## PbFCl-type GdOCl, ε_[001] = +3%, uniaxial
optB86b-vdW+U+SOC results
magnetization M: 2.32 μ_B/atom

## rhombohedral CdFeLa<sub>2</sub>O<sub>6</sub> (R-3)
r²SCAN results
magnetization M: 0.40 μ_B/atom

## rhombohedral Ni<sub>5</sub>Ba<sub>6</sub>O<sub>15</sub> (R32), +2% biaxial strain parallel to (10-10)
AK13 results
magnetization M: 0.08 μ_B/atom

## VSn2PtS8 (P-3m1), on the lattice of VSn2PtSe8
r2SCAN+SOC results
magnetization M: 0.08 μ_B/atom